Calculated properties

When a Ga atom (bonded to 5 O; to 4 O without the defect; 2.77 Å from the defect) at an O vacancy (charge +2; the missing O was bonded to 2 Ga and 3 Zn; nearest metals Zn at 2.1 Å, Ga at 2.2 Å, Zn at 2.4 Å, Zn at 2.4 Å and Ga at 2.8 Å) in low-density non-crystalline InGaZnO4 (mass density 5.53 g/cm³) is calculated with r2SCAN meta-GGA (remark: such values missed their lab check; a learned potential made the glass; includes a lasting rearrangement of the glass), the NQCC C_Q for Ga-71 is -16.9 MHz and the quadrupole asymmetry parameter η is 0.85.
When a Ga atom (bonded to 5 O at 1.85 to 2.03 Å) in amorphous mixed oxide of indium, gallium and zinc in the atomic proportions 2:2:1 (quenched structure 7, no defects) is calculated with r2SCAN meta-GGA (remark: such values missed their lab check; a learned potential made the glass), the NQCC C_Q for Ga-71 is 14.6 MHz and the quadrupole asymmetry parameter η is 0.45.
When a Ga atom (bonded to 4 O at 1.81 to 1.88 Å) in amorphous mixed oxide of indium, gallium and zinc in the atomic proportions 2:1:1 (quenched structure 2, no defects) is calculated with r²SCAN with semicore states (remark: such values missed their lab check; a learned potential made the glass; the sign means little, as η is near 1), the NQCC C_Q for Ga-71 is -16.4 MHz.
When a Ga atom (bonded to 4 O at 1.80 to 1.89 Å) in amorphous mixed oxide of indium, gallium and zinc in the atomic proportions 3:1:1 (quenched structure 4, no defects) is calculated with r²SCAN with semicore states (remark: such values missed their lab check; a learned potential made the glass), the NQCC C_Q for Ga-71 is -26.6 MHz.